Simulation summary

Task: estimate the DFT (PBE) result for the Ge2Ta (0001) surface [P6222, No. 180] (6.8 Å slab).
Answer: γ_surf 1.78 J/m2